{"formula": "BaIrSi", "sg": "P4/nmm, no. 129", "xc": "r2SCAN", "root-mean-square Fermi speed ⟨v_F²⟩^(1/2) [10⁵ m/s]": 3.67, "ωp (E ∥ a) [eV]": 2.90, "plasma energy along the b direction [eV]": 2.90, "plasma energy along the c direction [eV]": 3.18}
{"formula": "Zn4TeSe3", "sg": "R3m", "case": "temperature: 300", "xc": "Boltzmann equation in the hybrid HSE06", "orientationally averaged κph at room temperature from the BTE with HSE06 force constants [W/m-K]": 11.11, "lowest directional lattice thermal conductivity at room temperature from the Boltzmann transport equation with HSE06 [W/m-K]": 9.37, "max-to-min anisotropy ratio of the phonon thermal conductivity at room temperature from HSE06 BTE calculations": 1.28, "phonon ⟨Γ/ω⟩ at room temperature (HSE06, BTE) [%]": 0.90, "relative coherence contribution to the lattice thermal conductivity at room temperature (BTE, HSE06) [%]": 1.00}
{"formula": "PrPt", "sg": "Cmcm, no. 63", "xc": "r2SCAN", "theoretical density [g cm⁻³]": 11.35, "decomposition energy ΔEd (compound minus competing phases) [meV per atom]": -89, "DOS at EF [per eV per atom]": 0.64}
{"formula": "barium trimolybdate", "sg": "P21/c, no. 14", "xc": "r2SCAN+U", "incompressibility [GPa]": 51}